First-principles data

Task: estimate the r2SCAN+U result for CoF6Mn in #13.
Answer: magnetic moment 0.00 μB/atom

Task: estimate the DFT (r2SCAN) result for B3Ba2BrO9Sr3 in #20.
Answer: magnetic moment 0.00 μB/atom

Task: estimate the DFT (r2SCAN) result for Cd2O7Ta2 in #227.
Answer: magnetic moment 0.00 μB/atom

Q: What does DFT (r2SCAN) give for Bi3O7Tc in #4?
A: The magnetic moment is 0.18 μB/atom.

Q: What does DFT (r2SCAN) give for Ga3O4 in #15?
A: The magnetic moment is 0.00 μB/atom.

Q: What does DFT (r2SCAN) give for LiPt2Al in P21?
A: The magnetic moment is 0.00 μB/atom.

Task: estimate the DFT (r2SCAN) result for Nb7Ge3 in Pnma.
Answer: magnetic moment 0.00 μB/atom

Task: estimate the r2SCAN+U result for K3Cu2O5 in Cmmm.
Answer: magnetic moment 0.00 μB/atom

Task: estimate the r2SCAN+rVV10 result for Cu4SnTe4 in #81.
Answer: magnetic moment 0.00 μB/atom

Task: estimate the r2SCAN+rVV10 result for Bi2CsO6V in #9.
Answer: magnetic moment 0.00 μB/atom

Q: What does DFT-PBEsol give for MnNTi3Zn2 in #227?
A: The magnetic moment is 0.26 μB/atom.

Q: What does DFT (r2SCAN) give for CMoV in #157?
A: The magnetic moment is 0.00 μB/atom.